DFT results

At the HSE06 level, P on Si's site with added H near the interface of SiO2 on Si0.75Ge0.25(001) strained to Si (Si0.75Ge0.25 side of interface 1, d = 3.5 Å) (remark: one site in one model; one charge is only metastable; the passivant doesn't stay bonded at the defect; this method missed its lab check) shows a defect transition level (+1/0) above E_V of Si0.75Ge0.25 of -0.06 eV.
According to DD-PBE0 on HSE06 geometries, a Ca_Ga-As_N pair in wurtzite GaN (charge 0, spin 1/2, about C3v symmetry, nucleus: N with 4 Ga at 1.94 to 1.97 Å, 3.18 Å from the atom with the most spin, mean of 3 alike) has an isotropic part of the nitrogen-14 hyperfine tensor of 7.71 MHz, a ¹⁴N dipolar HFCC A_dip (A∥ = A_iso + 2A_dip) of 3.16 MHz, a ¹⁴N quadrupole coupling constant e²qQ/h of 0.50 MHz and a spin density integrated over the atom's Voronoi cell of 0.059 electrons.
At the r²SCAN level, an O atom (bonded to 3 In; 3.53 Å from the defect) at an O vacancy (charge 0; the missing O was bonded to 4 In; nearest metals In at 1.6 Å, In at 1.9 Å, In at 2.0 Å, In at 2.7 Å and In at 3.6 Å) in amorphous InGaZnO_x (In/Ga/Zn molar ratio 4/1/1) (remark: not checked against measurements; a learned potential made the glass; with the core hole its sign may differ) shows an O 1s binding energy shift in the initial-state approximation, relative to the O mean in the pristine film of -0.36 eV and a change in the atom's initial-state O 1s binding energy on introducing the defect of 0.05 eV.
At the harmonic transition-state theory on r2SCAN+rVV10//rev-vdW-DF2 level, the SiH3Cl* → SiH2Cl* + H* elementary reaction on Si-terminated MnP-type RhSi ((011) facet, axes b < a < c) with an Cl precoverage of 8.8 per nm² (slab cell with a surface area of 1.58 nm²) (remark: the same calculation in rev-vdW-DF2 missed its lab check on clean surfaces' barriers; the layer rearranges into a higher form than its reference, and a lower one may exist; an adsorbed state may be short-lived) shows a common logarithm of the rate constant of the back reaction in s⁻¹ per site, at 300 °C and unit coverages of -0.7.
According to HSE06 on r2SCAN geometries, an O atom (bonded to 2 In, 1 Ga and 1 Zn; 3.97 Å from the defect) at interstitial H (charge +1; as a hydroxyl; nearest metals Zn at 2.3 Å, Zn at 2.4 Å, Ga at 2.8 Å, Zn at 3.1 Å and Ga at 3.2 Å) in amorphous In-Ga-Zn oxide (In:Ga:Zn = 1:1:2) (remark: such values missed their lab check; a learned potential made the glass) has a C_Q(¹⁷O) of -2.01 MHz.
According to r2SCAN+rVV10, the band of the antisymmetric deformation of CH3 bonded to N (4 modes per cell) at the reacting site after the step N-Hf(NH2)(NMe2)2* + NH3 → N-Hf(NH2)2(NMe2)* + HNMe2 (earlier: Hf(NMe2)4 binds at N-H and loses NMe2 as HNMe2, then NH3 replaces the grafted group's NMe2 with NH2, releasing HNMe2) on β-Si3N4(0001) with 6.0 NH2 and 6.0 NH per nm² (1.5 nm² cell) (remark: such values missed their lab check in r2SCAN+rVV10; the product may have lower forms) has a minimum harmonic wavenumber among the band's modes of 1455 cm⁻¹, a ν̃_harm of the band's highest-wavenumber component of 1497 cm⁻¹, a harmonic vibrational frequency for an electric field normal to the surface of 1477 cm⁻¹ and a harmonic wavenumber for an electric field parallel to the surface of 1469 cm⁻¹.
According to LDA, anatase TiO2 with 1 Sc for Ti and 1 P for Ti in 16 formula units (lowest arrangement found, stress-free, space group P1, the ideal anatase cell's axes a ≤ b) (remark: not checked against measurements; the cell is polar, so this may be a frozen ferroelectric's response; includes local shifts around the defects) has an ionic dipole moment per unit volume from formal charges of 8.3 μC/cm².
At the LAK on r2SCAN geometries level, an O atom (bonded to 3 In; 1.80 Å from the defect) at an O vacancy holding two H (charge +2; as one H on metal and a hydroxyl; the missing O was bonded to 2 In and 2 Ga; nearest metals Ga at 1.9 Å, In at 2.2 Å, In at 2.3 Å, Ga at 3.3 Å and Ga at 3.5 Å) in amorphous In-Ga oxide (In:Ga = 2:1) (remark: such values missed their lab check; a learned potential made the glass) shows a C_Q(¹⁷O) of 3.81 MHz.